Calculated properties

non-crystalline In–Ga–Zn oxide with [In]:[Ga]:[Zn] = 5:1:3, O atom (bonded to 2 In, 1 Ga and 1 Zn; 2.46 Å from the defect) at an O vacancy with one H 3.0 Å away (charge -1; as H on metal; the missing O was bonded to 1 Ga and 2 Zn; the metals nearest to the vacant site are Ga at 1.6 Å, Zn at 1.7 Å, Zn at 2.0 Å, Zn at 3.0 Å and Zn at 3.2 Å) | LAK on r2SCAN geometries (remark: such values missed their lab check; a learned potential made the glass; it may ionize in a larger cell; metals trap two of the electrons, and in HSE06 such forms are almost never as stable as charge +1; the sign means little, as η is near 1) | quadrupole coupling C_Q of ¹⁷O: -2.33 MHz
tantalum diboride [P6/mmm, no. 191], Mn diffusing by the vacancy mechanism, on Ta's site, paired with a vacancy of Ta | RPBE on r2SCAN geometries | magnetic moment of Mn (at the transition state): 1.77 μB
molybdenum disilicide [I4/mmm, no. 139], La_Si | PBEsol on r2SCAN geometries (remark: not checked against measurements; may not be converged with the cell's size) | solution energy (against bulk La and bulk Si): 4.76 eV
monoclinic HfO2 [P21/c], F on O's site next to Si on Hf's site, charge 0, spin 1/2, on the O site with 3 Hf at a mean 2.08 Å, about C1 symmetry, nucleus: O with 1 Si at 1.68 Å and 2 Hf at 2.10 to 2.18 Å, 1.68 Å from the atom with the most spin | DD-PBE0 on HSE06 geometries | isotropic ¹⁷O hyperfine coupling a: -46.8 MHz | axial ¹⁷O hyperfine coupling b (A∥ = a + 2b): -7.97 MHz | quadrupole coupling eQVzz/h of ¹⁷O: -3.12 MHz | net spin on the atom (in its Voronoi cell): 0.049 electrons